DFT results

Formula; Space group; Theory; Real part of the dielectric function at 633 nm; Imaginary part of the relative permittivity at 633 nm
Y5CuGa4; P4/mmm; r2SCAN; -2.3; 26